DFT results

1. zircon-type hafnium silicate, complex formed by B substituting for Si and La substituting for Hf, charge state 0, Cs symmetry: RPBE at r2SCAN's lattice mean separation of the defect's boron atom from 2 neighbouring oxygen atoms 1.382 Å